First-principles data

Li3GaAlInO6 in Cm by MACE-MPA-0 (machine-learned potential) => bulk modulus 115 GPa
Mg2ZnCdCl8 in P-1 by MACE-MPA-0+D3(BJ) (machine-learned potential) => bulk modulus 28 GPa
Ba2HfZrSO5 in Imma by SevenNet-0 (machine-learned potential) => bulk modulus 140 GPa
W3MoSe4Te4 in Pm by PET-OMat-S+D3(BJ) (machine-learned potential) => bulk modulus 50 GPa